Computed values

MgSc2C in R-3m was studied in r2SCAN, where its resistivity–mean free path product along the worst axis equals 72.4 ×10⁻¹⁶ Ω m².